HSE06+D3 gives HfZr2S5Te (P1) (-2% equibiaxial strain in (001)) a calculated band gap of 1.07 eV. PBEsol gives Ge3Sn3Si2 (Cm) (+1.5% equibiaxial strain in (001)) a calculated band gap of 0.00 eV. TPSS gives InAl5PSb5 (P3m1) a calculated band gap of 0.00 eV. BEEF-vdW gives NbMoIr2Co4 (Cmmm) a calculated band gap of 0.00 eV.